First-principles data

formula, space group, case, method, remark, result
SrCaY₄S₈, R3m, "neutral vacant sulfur site (Va(S)) (next to 1 Sr and 3 Y), 28 atoms per supercell, pure elements as reference", HSE, -, E_form 5.0 eV
Al₆Ge₅, R3̄c, "zinc replacing aluminum (Zn(Al)), 1 of 24 replaced", GGA-PBEsol, -, substitution energy E_sub 0.3 eV
Ga₂Al₆N₇P, P3m1, "neutral aluminum-on-gallium antisite defect (Al(Ga)) (next to 4 N), 48 atoms per supercell, pure elements as reference", r2SCAN+SOC, doubtful: it includes the strain energy of another functional's geometry, E_form -1.9 eV
GaAlN2, Cm, "(010) surface, 6.3 Å film", r²SCAN, -, surface energy 2.2 J m⁻²
BaNi2Ga2, I4/mmm, -, GGA-PBEsol, -, computed electronic band gap 0.0 eV
Pt₃SSe₃Te₂, Cm, "neutral selenium-on-tellurium antisite defect (Se(Te)) (site 1 of 2), calculated in a cell of 27 atoms", HSE06+D3(BJ), -, density of states within about 0.4 eV of the Fermi energy 0.138 states/eV per atom
VW2TaS8, P3m1, -, rVV10, -, density of states within about 0.4 eV of the Fermi energy 0.291 states/eV per atom; DOS spin polarization near E_F -18.08 %; maximum site-projected spin moment 0.800 μ_B
AlPSSe₃, P1, "bromine replacing sulfur (Br(S)), 1 of 8 replaced", r²SCAN, -, net spin magnetisation per cell 1 μ_B; maximum site-projected spin moment 0.262 μ_B
Ba₅Ge₂Bi, Fmmm, "aluminum replacing germanium (Al(Ge)), 1 of 8 replaced", LDA, -, density of states within about 0.4 eV of the Fermi energy 0.557 states/eV per atom
Ca3Pt2In3, P-62m, -, GGA-PBEsol, -, elastic stiffness c33 52.42 GPa; elastic stiffness c44 35.42 GPa; Voigt-Reuss-Hill Poisson ratio ν_VRH 0.312; polycrystalline longitudinal elastic wave velocity v_l 3.379 km s⁻¹; polycrystalline transverse sound velocity 1.765 km s⁻¹; Debye temperature from elastic constants 204.4 K
WSTe, Cm, "neutral vacant sulfur site (Va(S)) (site 3 of 4), calculated in a cell of 24 atoms", r2SCAN+rVV10, -, mean radial displacement of the defect's first coordination shell (positive outward) -0.101 Å; max. displacement of host atoms 0.199 Å
W₃MoS₂Se₆, P6̄m2, -, HSE, -, computed width of the largest electronic gap close to E_F 1.355 eV; computed electronic gap between occupied and empty levels 1.355 eV